* NZr [Fm-3m, cubic], one P atom captured by the Zr monovacancy, P at a site neighboring 1 N: RPBE on rescaled r2SCAN geometries (remark: not checked against measurements) interstitial P–vacancy binding energy without zero-point correction (positive = attractive) 2.41 eV, energy released when the vacancy captures an interstitial P atom (positive if exothermic, with r²SCAN zero-point correction) 2.44 eV
* Si2Ta [P6222, hexagonal], one P atom captured by the Ta monovacancy, P with 7 Si and 2 Ta neighbors: r2SCAN+rVV10 on rescaled r2SCAN geometries (remark: not checked against measurements) interstitial P–vacancy binding energy without zero-point correction (positive = attractive) 2.93 eV, energy released when the vacancy captures an interstitial P atom (positive if exothermic, with r²SCAN zero-point correction) 2.96 eV